Within our DFT code (PBEsol), Si: silicon with 1 B and 1 C added, in charge state +1, structure 7f0c0c is found to have an energy from the start of -2.13 eV.
Within vdW-DF3-opt2, monoclinic SnGeO₂ [P2₁] is found to have a density of 5.26 g/cm³ and an energy above competing phases of 34 meV/atom.
Ta-doped MoSe₂ (10^20 cm⁻³) grown at 1050 °C with an anion share of 0.3 was studied in VASP (PBEsol) (remark: an upper limit), where its log10 of the compensating charge per cm³ equals 12.
Within PBE, YPt [Pm-3m] is found to have a formation energy of -1.19 eV per atom. As measured, YPt (phase not stated) has a formation enthalpy of -208 kJ/mol (298 K, high temperature calorimetry).
Within PBE, a (110) slab of CsCl-type NiBe (nonmagnetic calculation) is found to have a work function of 5.14 eV.
KLiMoO4 [Cc] was studied in r2SCAN, where its density equals 2.95 g/cm³, its energy above competing phases equals 0 meV/atom and its cohesive energy equals 5.08 eV/atom.
Within r2SCAN, GaN: GaN with 2 N and 2 H added, in charge state +2, structure 43a6ac is found to have an energy from the start of -4.13 eV.
orthorhombic MgZnSnO₄ [Imma] was studied in r2SCAN, where its formation energy equals -2.13 eV per atom.
Within r2SCAN+rVV10, rhombohedral PbZnF₆ [R-3] is found to have a hole mass in the heaviest direction of 3.61 mₑ, a holes' distance to the next band at their edge of 0.00 eV, an electrons' least distance to the next band, among the states near their edge of 5.00 eV and a holes' least distance to the next band, among the states near their edge of 0.00 eV.
Within PBE, a (0001) slab of hexagonal KPt₂ [P6/mmm] is found to have a work function of 1.85 eV.
Within VASP (vdW-DF2), CI₂(CN)₂ is found to have a lattice energy of 91.3 kJ/mol and a molar volume of 108 cm³/mol.
Within VASP (PBEsol with hybrid band edges), Tl-doped SnSe (10^19 cm⁻³) grown at 500 °C with an anion share of 1 is found to have a log10 of the holes per cm³ of 19.23, a log10 of the compensating charge per cm³ of 14.14, a log10 of the solubility per cm³ of 20.43 and a supersaturation of -0.483 eV.
Within r2SCAN, monticellite (CaMgSiO₄) is found to have a formation energy of -3.22 eV per atom. Measurements on it find a formation enthalpy of -540.6 kcal/mol (monticellite, 298 K).
Within r2SCAN, the (101) surface of PaReO6 [Fd-3m] (another cut) (remark: may be polar) is found to have a surface energy of 0.99 J/m².
a dimerized surface with Br–Si–NH–Si–F units was studied in r2SCAN ΔSCF with a full core hole, where its Si 2p shift of the right atom equals 1.41 eV.
tetragonal ZrVAs [I4/mmm] was studied in r2SCAN, where its volume equals 16.8 Å³ per atom.